HSE06 predicts that a Ti–O defect pair (Ti_Hf–O_i) in ferroelectric orthorhombic hafnia (charge -1, spin 1/2, about C1 symmetry, nucleus: Hf with 8 O at 2.05 to 2.39 Å, 4.37 Å from the atom with the most spin) (remark: this charge is never the stable one; the electron may be partly the host's own; the isotropic part lacks core polarization) has a principal ¹⁷⁷Hf hyperfine value (smallest in size) of -1.85 MHz, a principal ¹⁷⁷Hf hyperfine value (middle in size) of -1.87 MHz and a principal ¹⁷⁷Hf hyperfine value (largest in size) of 5.56 MHz.
r2SCAN+rVV10 predicts that the band of the Si-O stretch of OH bonded to Si (mixed with the motion of the slab's own bonds; the higher in wavenumber of 2 such; 2 modes per cell) at the reacting site after the step O-H* + Mo(NtBu)2(NMe2)2 → O-Mo(NtBu)2(NMe2)* + HNMe2 on OH-terminated α-cristobalite SiO2(101) with 4.9 single Si-OH groups per nm² (simulation cell of 1.6 nm²) (remark: such values missed their lab check in r2SCAN+rVV10; the product may have lower forms) has a harmonic wavenumber of the band's lowest mode of 952 cm-1 and a harmonic wavenumber of the band's highest mode of 963 cm-1.